Task: estimate the DFT (PBEsol) result for the band of the bend of OH bonded to Si (mixed with the antisymmetric Si-O stretch of O bonded to two Si; the lower in wavenumber of 2 such; one mode per cell) at the reacting site before the step O-H* + O-SiMe2(NMe2)* → (O)2SiMe2* + HNMe2 (earlier: SiMe2(NMe2)2 binds at O-H and loses NMe2 as HNMe2) on amorphous SiO$_2$ slab bearing 4.1 OH per square nanometer of surface (1.5 nm² cell) (remark: such values missed their lab check in r2SCAN+rVV10; one small patch, and a learned potential made the glass).
Answer: harm. freq. 1120 cm⁻¹

Task: estimate the rev-vdW-DF2 on r2SCAN+rVV10 geometries result for one Xe atom in amorphous GeS2 (remark: not checked against measurements; a learned potential made the glass).
Answer: ΔE$_{sol}$ (free gas → lowest-energy site, negative if exothermic, median over 5 cells) -0.15 eV

Task: estimate the hybrid DFT (HSE06) result for an interstitial Fe atom in anatase (TiO$_2$) (in the lowest form on its migration path) (remark: the supercell may bias an open shell's anisotropy; not checked against measurements).
Answer: P$_{min}$ (q = +3, E$_F$ at VBM), lowest principal value of the elastic dipole tensor P$_{ij}$ (P > 0 for expansion) 12.2 eV, elastic dipole tensor, middle principal component, q = +3, E$_F$ at VBM, positive if the defect expands the lattice 17.5 eV and elastic dipole tensor, max. principal value (q = +3, E$_F$ at VBM, > 0 for expansion) 22.0 eV

Task: estimate the DD-PBE0 on HSE06 geometries result for Sn on Ga's site next to interstitial O in beta-Ga2O3 (C2/m) (charge 0, spin 1/2, on the Ga site with 6 O at a mean 2.00 Å, about C1 symmetry, nucleus: Ga with 6 O at 1.86 to 2.20 Å, 3.37 Å from the atom with the most spin) (remark: this charge is never the stable one).
Answer: ⁶⁹Ga nuclear quadrupole coupling eQV_zz/h -25.1 MHz and Voronoi atomic spin population ρ -0.002 electrons

Q: What does RPBE//r2SCAN+rVV10 give for the reaction Mn(SCH3)2* → Mn vacancy + Mn(SCH3)2(g) at a top Mn atom (originally bonded to 5 Cl) on MnCl$_2$ (10-14) (1.58 nm² cell) (remark: not checked against measurements)?
A: The desorption energy (E$_{des}$) of the etch product is 1.33 eV.

Task: estimate the rev-vdW-DF2 result for Si/Ti-terminated Ti$_5$Si$_3$(0001) with one outermost Si atom replaced by Mg (Mg relaxes off the site) (remark: this method missed its lab check on pure metals; not fully relaxed; reference state: run without spin, though it may be magnetic).
Answer: energy change on moving the impurity to this site from an equivalent site 5.1 Å below the surface -1.70 eV

Task: estimate the r2SCAN with HSE06 band edges result for N on P's site in InAl3P4 (P-43m) (an ordered alloy, with the pure elements as reservoirs) (remark: not checked against measurements).
Answer: formation energy for E$_F$ in the middle of the band gap 0.32 eV and thermodynamically stable charge state at E$_F$ = E$_{VBM}$ + E$_g$/2 0.00 e

Q: What does r2SCAN+rVV10//rev-vdW-DF2 give for the reaction Ir(CH2CHCH2)(CO)3(g) + HCHO(g) → Ir(s) + CH2CCH2(g) + 4 CO(g) + 3/2 H2(g) (remark: this method missed its lab check, putting depositions too far uphill)?
A: The ΔE$_{rxn}$ (electronic) is 3.98 eV, the Gibbs free energy of reaction at 200 °C and 1 bar partial pressure of each gas is 0.51 eV, the Gibbs free energy of reaction at 300 °C and 1 bar partial pressure of each gas is -0.10 eV and the Gibbs free energy of reaction at 400 °C and 1 bar partial pressure of each gas is -0.72 eV.

Task: estimate the r2SCAN + transition-state theory with a kT/h prefactor result for an O vacancy near the SiO$_2$/strained-Si$_{0.75}$Ge$_{0.25}$(001) interface, strain set by Si (0.9 Å into the Si0.75Ge0.25 from interface 1, total charge 0, reaction: Si-Si + H2O → Si-OH + H-Si) (remark: one path at one site in one model; the bonds that change differ from those named; not checked against measurements).
Answer: zero-point-corrected log10 of the reverse reaction rate in s⁻¹ at 125 °C -6.8 and zero-point-corrected log10 of the reverse reaction rate in s⁻¹ at 400 °C 1.5

Q: What does RPBE//rev-vdW-DF2 give for the reaction Ru(C2H5)Cp(CO)2* + O* → Ru(C2H5)(CO)2* + cyclo[CH(O)CHCHCHCH]* on Ru(0001) precovered with 7.5 O per nm² (1.59 nm² cell) (remark: an adsorbed state may be short-lived; the barrier may be far too high, as the path may not begin at the reactant's lowest pose; the barrier may be too low, as DFT didn't follow the whole path; DFT didn't follow the whole path)?
A: The activation energy E$_a$ (reference: reactants adsorbed separately) is 2.85 eV.

Q: What does DD-PBE0 give for O interstitial in an amorphous In-Ga mixed oxide (In:Ga = 2:1 by moles of metal) (at a site where it rests at charge 0 as a peroxide ion, with O bonded to In at 2.18 Å, In at 2.23 Å, In at 2.26 Å, and O bonded to In at 2.17 Å, In at 2.43 Å, In at 2.56 Å, Fermi level at the conduction band minimum, against ½O2) (remark: a learned potential made the glass; not checked against measurements, and a related check on crystals missed; one site in one model)?
A: The E^f (q = -2) is -1.53 eV.

Q: What does r2SCAN on HSE06 geometries give for a Co dopant on a La site in A-La$_2$O$_3$ (charge -1, spin 3/2, about C3v symmetry, nucleus: Co with 4 O at 2.00 to 2.08 Å, part of the defect and with the most spin) (remark: not checked against measurements)?
A: The ⁵⁹Co nuclear quadrupole coupling constant is -105 MHz.

Task: estimate the DFT (r2SCAN) result for an Al dopant on a Si site next to an interstitial H atom in ZrSiO$_4$ (I4$_1$/amd, #141) (charge 0, C1 symmetry, local vibrational mode: the 3rd highest of 4, a bend or wag of H across its bond to O, in a phonon gap) (remark: its lab check passed, but had no case like this).
Answer: harm. freq. 776 cm⁻¹ and harmonic vibrational frequency with ¹⁸O substituted for ¹⁶O at an O site 0.98 Å from the defect H atom 772 cm⁻¹

Task: estimate the harmonic transition-state theory on optB88-vdW//rev-vdW-DF2 result for the elementary step Ti(CH$_3$)Cl$_3$* → Ti(CH$_3$)Cl$_2$* + Cl* on Al$_3$Ti(110) (Al termination) with CH$_3$ pre-adsorbed at 7.1 per nm² (1.4 nm² cell) (remark: the same calculation in rev-vdW-DF2 missed its lab check on clean surfaces' barriers; the layer has a lower arrangement that the search missed; the surface itself rearranges; the layer rearranges into a higher form than its reference, and a lower one may exist; the search may have missed a lower arrangement of the layer; the layer is metastable; a lower path may have been missed; only an estimate, as no saddle converged; may be too fast, as any rise to the separated fragments isn't counted).
Answer: common logarithm of the reaction probability per surface collision from the gas phase at 300 °C, layer blocking not included -15.9

Task: estimate the rev-vdW-DF2 result for CH$_3$C(CH$_2$)CH$_3$ adsorbed on Al/Cu-terminated θ-CuAl$_2$ (101) slab.
Answer: zero-point energy change on adsorption (ΔZPE) 0.01 eV, q$_{Bader}$(ads) -0.06 e, change in work function due to adsorption of one adsorbate per 1.41 nm² -0.59 eV and ω$_{max}$ of the adsorbate (harmonic) 3110 cm⁻¹

Task: estimate the DFT (r2SCAN) result for Mn substituting Co at the Σ3 (112)[1-10] symmetric tilt GB in Fm3̄m fluorite CoSi$_2$ (substituting for Co 1.2 Å from the boundary plane, one solute atom per 1.04 nm²) (remark: not checked against measurements).
Answer: E$_{seg}$ relative to a substitutional site in bulk CoSi$_2$ (negative if bound) -0.54 eV

Q: What does r2SCAN+rVV10 give for the silicon dangling-bond defect with one germanium, one oxygen and one silicon neighbor close to the interface of SiO$_2$ on Si$_{0.5}$Ge$_{0.5}$(001) strained to the silicon lattice constant (0.7 Å into the Si0.5Ge0.5 from interface 2, total charge 0, reaction: Si-H + H′2 → Si-H′ + HH′) (remark: one path at one site in one model; the products have a lower arrangement; the same calculation in HSE06 missed its lab check)?
A: The ΔE of the final state (reference: passivated site alone at q = 0 and free H$_2$) is 0.76 eV.

Task: estimate the harmonic transition-state theory on r2SCAN+rVV10//rev-vdW-DF2 result for the reaction IrF6* → IrF5* + F* on Si-terminated IrSi(011) (axes b < a < c) precovered with 19.1 Ir per nm² (1.57 nm² cell) (remark: the same calculation in rev-vdW-DF2 missed its lab check on clean surfaces' barriers; the surface itself rearranges; may be too fast, as any rise to the separated fragments isn't counted).
Answer: lg(k$_{fwd}$/s⁻¹) at 200 °C 9.8, lg(k$_{fwd}$/s⁻¹) at 300 °C 10.3, lg(k$_{fwd}$/s⁻¹) at 400 °C 10.7 and log10 of the reactive uptake coefficient per gas-surface collision at T = 300 °C 0.0

Q: What does HSE06 on r2SCAN geometries give for an O atom (bonded to 4 In; 3.28 Å from the defect) at interstitial H (charge +1; as a hydroxyl; nearest metals In at 2.7 Å, Zn at 2.7 Å, In at 2.8 Å, In at 2.9 Å and In at 3.2 Å) in amorphous In-Zn oxide (In:Zn = 5:1) (remark: such values missed their lab check; a learned potential made the glass; includes a lasting rearrangement of the glass)?
A: The ¹⁷O quadrupolar coupling constant C_Q is -2.33 MHz.

Q: What does LAK on r2SCAN geometries give for an O atom (bonded to 3 In; 3.91 Å from the defect) at an O vacancy holding one H (charge -1; as H on metal; the missing O was bonded to 2 In and 2 Zn; nearest metals Zn at 1.7 Å, In at 2.2 Å, Zn at 2.3 Å, In at 2.6 Å and Zn at 3.7 Å) in a-In–Ga–Zn–O with cation ratio In:Ga:Zn = 3:1:1 (remark: such values missed their lab check; a learned potential made the glass; it may ionize in a larger cell; metals trap two of the electrons, and in HSE06 such forms are almost never as stable as charge +1)?
A: The ¹⁷O quadrupolar coupling constant C_Q is 4.09 MHz.

Q: What does hybrid DFT (HSE06) give for Zn on Si's site next to interstitial Li in diamond cubic Si (Fd-3m) (charge 0, spin 1/2, about C1 symmetry, nucleus: Li with 1 Zn at 2.38 Å and 9 Si at 2.49 to 2.84 Å, part of the defect, 2.68 Å from the atom with the most spin) (remark: probably depends on the cell's size)?
A: The ⁷Li isotropic hyperfine coupling constant is -2.45 MHz, the axial component b of the ⁷Li hyperfine tensor (A∥ = A$_{iso}$ + 2b) is -0.49 MHz, the C$_Q$(⁷Li) is 0.06 MHz and the Voronoi atomic spin population ρ is 0.013 electrons.

Task: estimate the PBE0-D3(BJ) on r2SCAN+rVV10 geometries result for the reaction Zn-O + NH3 → Zn-NH2 + H-O of one molecule with one Zn-O bond in Zn$_2$SiO$_4$ with an amorphous structure (at one 1.98 Å bond picked as typical, with the attacked Zn bonded to 4 O, and the leaving O to 1 Si and 2 Zn at angles of 100° and 121° to the bond) (remark: a learned potential made the glass; the attacked bond doesn't fully break).
Answer: calculated electronic gap of the cell at k = 0 in the transition state (TS) 4.31 eV and calculated Γ–Γ gap of the periodic cell in the product configuration 4.14 eV

Task: estimate the LC-ωPBE-D3(BJ)/SMD//B3LYP-D4 with no outer waters result for the aqueous conversion of [MoO(C2O4)(OH)(H2O)2] (distorted octahedral, doublet, ligand bound by 2 carboxyl O) to [MoO(C2O4)(OH)(H2O)] (trigonal bipyramidal, doublet, ligand bound by 2 carboxyl O) (balanced by liquid water; ligand, in any protonation state: oxalate) (remark: not checked against measurements).
Answer: standard ΔG at 25 °C 5.7 kJ/mol

Q: What does r2SCAN+rVV10 give for a substrate-free Hf$_{0.5}$Zr$_{0.5}$O$_2$ film 6 cation layers thick, cut parallel to the (001) plane of the tetragonal P42/nmc crystal (indexed on a 3.6 × 3.6 × 5.2 Å cell, Hf and Zr in alternate planes, at +1.5% biaxial strain, bare) (remark: not checked against measurements; it may have no barrier to the lower form; only metastable)?
A: The mean cation–O bond length for 2-coordinate O at the surface is 2.02 Å, the mean net Bader charge of surface O coordinated to 2 metal atoms is -1.27 e, the mean cation–O bond length for 3-coordinate O at the surface is 2.09 Å and the mean net Bader charge of surface O coordinated to 3 metal atoms is -1.32 e.

Q: What does DLPNO-CCSD(T)/CBS//B3LYP-D4 plus ωB97M-V/SMD solvation give for Si–Si bond scission in SiH$_3$-SiH$_3$ (Si cluster model) by aqueous OH⁻ (4 further explicit waters, etchant at 1 mol/L, associative path) (remark: this method missed its lab check)?
A: The G$_{rel}$ of the reactant complex (RC) at 25 °C, with the infinitely separated reactants set to zero is 31.2 kJ/mol, the ΔG‡(TS1) vs. separated reactants (Si–O formation, 25 °C) is 49.6 kJ/mol, the Gibbs free energy of the first intermediate (adduct) relative to the separated reactants at 25 °C is 39.0 kJ/mol, the ΔG‡ of TS2 (Si–Si scission, 25 °C) measured from the separated reactants is 50.7 kJ/mol, the Gibbs free energy change at 25 °C from the separated reactants to the second intermediate, with the bond broken and a new group bonded to the central atom is 30.5 kJ/mol and the Gibbs energy ΔG of transition state 3 (hydrogen transfer step) with respect to infinitely separated reactants at 25 °C is 31.7 kJ/mol.

Task: estimate the HSE06 on r2SCAN geometries result for an O atom (bonded to 2 In and 2 Zn; 2.89 Å from the defect) at an O vacancy holding two H (charge +2; as one H on metal and a hydroxyl; the missing O was bonded to 2 In and 2 Zn; nearest metals Zn at 1.9 Å, In at 2.2 Å, In at 2.5 Å, Zn at 2.6 Å and Ga at 3.3 Å) in a-In–Ga–Zn–O with cation ratio In:Ga:Zn = 1:1:2 (remark: such values missed their lab check; a learned potential made the glass).
Answer: ¹⁷O quadrupolar coupling constant C_Q -2.63 MHz

Task: estimate the ωB97X-D3(BJ) result for the gas-phase abstraction RuH2(PF3)4 + OH → RuH(PF3)4 + H2O.
Answer: Δ$_r$S(298 K, 1 bar) 9.7 J/(mol K) and ΔZPE_rxn 11.1 kJ/mol

Task: estimate the DFT (r2SCAN) result for an ordered alloy with Al substituting for 1 of 8 In atoms in InP (F-43m, #216) (neutral In7AlP8 cell of symmetry F-43m, in shear on (111) along [11-2], other stresses relaxed).
Answer: ε$_⊥$ (normal to the slip plane) at shear strain γ = 21% -0.4 %, ε$_⊥$ (normal to the slip plane) at shear strain γ = 24.5% -0.6 %, ε$_⊥$ (normal to the slip plane) at shear strain γ = 28% -0.9 %, ε$_⊥$ (normal to the slip plane) at shear strain γ = 31.5% -1.3 %, ε$_⊥$ (normal to the slip plane) at shear strain γ = 35% -1.6 % and ε$_⊥$ (normal to the slip plane) at shear strain γ = 38.5% -2.0 %

Q: What does HSE06 on r2SCAN geometries give for a Ga atom (bonded to 5 O; 3.62 Å from the defect) at an O vacancy (charge +2; the missing O was bonded to 3 Ga; nearest metals Ga at 2.4 Å, Ga at 2.8 Å, Ga at 2.9 Å, Ga at 3.2 Å and Ga at 3.3 Å) in a-In–Ga–Zn–O with cation ratio In:Ga:Zn = 1:4:1 (remark: such values missed their lab check; a learned potential made the glass; includes a lasting rearrangement of the glass)?
A: The NQCC C_Q for Ga-71 is -16.0 MHz.

Q: What does r2SCAN+rVV10 give for the band of the rock of CH3 bonded to N (mixed with the antisymmetric N-C stretch of CH3 bonded to N; the 4th highest in wavenumber of 4 such; one mode per cell) at the reacting site after the step SiMe3(NMe2) → SiMe3* + NMe2* on Mo(110) with O occupying threefold hollows at half-monolayer coverage, (2×1) (1.1 nm² cell) (remark: such values missed their lab check in r2SCAN+rVV10; the product may have lower forms)?
A: The harm. freq. is 1030 cm⁻¹.

Q: What does PBEsol (partly with r2SCAN force constants) + T-matrix give for a Sr dopant on a Si site in beta-Si$_3$N$_4$ (P6$_3$/m, #176) (charge -2, Sr relaxed off the site, like an interstitial beside a vacancy) (remark: not checked against measurements; the defect's scattering is probably a little low; a charged defect's resonance can depend on the cell's size; this method makes the pure crystal's conductivity far too high)?
A: The frequency of the lowest phonon-scattering resonance, sharp or broad, determined from scattering phase shifts is 2.6 THz.

Q: What does RPBE//rev-vdW-DF2 give for the elementary step SiBr$_2$(CH$_3$)$_2$* + * → SiBr$_2$CH$_3$* + CH$_3$* on W(110) (remark: the path may rise further; only an estimate, as no saddle converged; further bonds break past the saddle)?
A: The E$_{TS}$ relative to the gas-phase reactant is 0.93 eV.